Simulation summary

r2SCAN gives NpCa2Li3S6 in C2/m a formation energy relative to the convex hull of 40 meV atom⁻¹, a cohesion energy of 4.41 eV/atom, a density ρ of 3.54 g cm⁻³ and a SOC-corrected formation energy of -1.835 eV/atom.